{"compound": "Cd4SSe2Te", "space_group": "#115", "method": "ωB97X", "calculated energy band gap [eV]": 5.68}
{"compound": "Sr2Sc2O5", "space_group": "P4/mmm", "method": "HSE06", "calculated energy band gap [eV]": 3.50}